## superlattice of alternating (111) layers of rock-salt MgO and BeO, 4 and 2 cation planes in turn, stress-free, space group P1, pseudocubic axes a ≤ b ≤ c, single domain at 0 K and fixed strain
r2SCAN+rVV10 with PBEsol's Born charges and ε∞ results
remark: not checked against measurements; the rock-salt cell is partly reconstructed; functionals give different space groups; r2SCAN+rVV10 misses the rise in permittivity seen in real (Be,Mg)O films
smallest eigenvalue of the static dielectric tensor: 8.26
second-largest eigenvalue of the total (electronic + ionic) dielectric tensor: 10.8
static dielectric constant κ along the highest-permittivity principal axis: 12.0

## Zr3Te (space group I-4), r2SCAN structure
r2SCAN + spin-orbit coupling + Boltzmann transport with a constant mean free path results
remark: the same calculation in r2SCAN missed its lab check
effective carrier density derived from the magnitude of the averaged Hall coefficient at 295 K: 6.73 ×10²² cm⁻³
ratio of Hall mobility to mean free path (in nm) at 295 K: 0.216 cm²/(V s)

## amorphous indium gallium zinc oxide with an atomic ratio of In:Ga:Zn = 1:3:2, O atom (bonded to 2 In, 1 Ga and 1 Zn; 3.81 Å from the defect) at interstitial H (charge +1; as a hydroxyl; nearest metals Ga at 2.4 Å, In at 2.7 Å, In at 2.7 Å, Ga at 3.0 Å and Zn at 3.3 Å)
r²SCAN results
remark: not checked against measurements; a learned potential made the glass; without the cell's charged background, about 0.2 eV higher per unit of positive charge; with the core hole its sign may differ
initial-state O 1s core-level binding energy shift relative to the O average in the defect-free film: 0.49 eV
initial-state O 1s core-level binding energy shift relative to the same atom in the defect-free structure: 0.39 eV

## clean Si(001)-2x1 with its in-plane lattice constant changed by −1.5%, reaction Ge2H6(g) → GeH3* + GeH3* (dissociative adsorption; the two halves go to facing atoms of two dimer rows) at whichever two nearby dimer atoms give the lowest path (bare Si and bare Si), 2.29 nm² cell
r2SCAN+rVV10 results
remark: a state with two lone dangling bonds may have a lower, spin-polarized form
length of the shorter of the two newly formed Ge–Si bonds in the product: 2.38 Å
r(Ge-Si) of the longer of the two newly formed bonds in the final state: 2.38 Å

## elementary step CCHCH2CCCHCHC* + * → CCH2CHC* + CCHCHC* on Ir(111)
optB88-vdW//rev-vdW-DF2 results
remark: the same calculation in rev-vdW-DF2 missed its lab check
activation energy from the adsorbed reactant: 1.60 eV

## reaction cyclo[CH2CHCHCHCHCH]* → C6H6* + H* on Si-terminated Mo3Si(110)
harmonic transition-state theory on RPBE//rev-vdW-DF2 results
log₁₀ of the forward rate constant k_f (s⁻¹) at 200 °C: 7.1
log₁₀ of the forward rate constant k_f (s⁻¹) at 300 °C: 8.4
log₁₀ of the forward rate constant k_f (s⁻¹) at 400 °C: 9.4
log10 of the backward rate constant in site⁻¹ s⁻¹ at 300 °C and unit coverages: 4.4

## gas-phase dissociation WCl5(NEtMe)⁻ → WCl4(NEtMe)⁻ + Cl
ωB97M-V//ωB97X-D3(BJ) results
remark: not checked against measurements; far from the other functionals
E_diss at 0 K: 2.91 eV

## a 5-atom Ta cluster on bare TiN(111), ending in Ti, lowest form found, unreacted with the surface
RPBE results
remark: the same calculation in r2SCAN+rVV10 missed its lab check; the slab's magnetism may be an artefact
E_form per atom (vs. bulk metal): 0.93 eV
energy released per atom on forming the adsorbed cluster from free gas-phase atoms (positive if exothermic): 6.54 eV
binding energy relative to separate adsorbed clusters of 3 and 2 atoms (positive if bound): 1.18 eV